1. Mg at the coincidence interface of Rh(111) with N-terminated TiN(111), one solute atom per 1.00 nm², matched at 16:13 surface cells, rotated by 13.9°, TiN strained by -0.4% and -0.4%: r2SCAN (remark: not checked against measurements; an idealized interface, with no sites tried inside the TiN; the host has moments that may be an artifact) free-surface segregation energy from a substitutional site in bulk Rh (negative if bound) (solute on the Rh fracture surface) -0.74 eV
2. Mg at the coincidence interface of Rh(111) with Si-terminated 3C-SiC(111), one solute atom per 0.75 nm², matched at 4:3 surface cells, rotated by 30°, SiC strained by 0.7% and 0.7%: r2SCAN (remark: not checked against measurements; an idealized interface, with no sites tried inside the SiC; the conductor would break within itself first) free-surface segregation energy from a substitutional site in bulk Rh (negative if bound) (solute on the Rh fracture surface) -0.69 eV
3. Ge solute atom at the [1-10]-axis Σ11 symmetric tilt CSL boundary on the (113) plane of fcc Rh, A = 0.84 nm² per solute: r2SCAN (remark: not checked against measurements) free-surface segregation energy from a substitutional site in bulk Rh (negative if bound) (solute at its most stable site on either fracture surface) -1.38 eV
4. nickel at the coincidence-lattice interface of rhodium (111) with the nitrogen-terminated (0001) face of WC-type TaN, one impurity atom per 1.00 nm², near-coincidence match of 16:13 surface cells, in-plane rotation 13.9°, misfit accommodated by straining TaN 1.5% and 1.5%: r2SCAN (remark: not checked against measurements; an idealized interface, with no sites tried inside the TaN; the host has moments that may be an artifact; the fracture surfaces are metastable) free-surface segregation energy from a substitutional site in bulk Rh (negative if bound) (solute on the TaN fracture surface) -0.08 eV